{"compound": "Pb₂HfTiO₆", "space_group": "I4mm, tetragonal", "method": "PBE", "remark": "doubtful: it includes the strain energy of another functional's geometry", "E_form [eV/atom]": -2.36}
{"compound": "IrCo2NiSi8", "space_group": "R3m", "method": "SevenNet-l3i5 (machine-learned potential)", "E_form [eV/atom]": -0.47}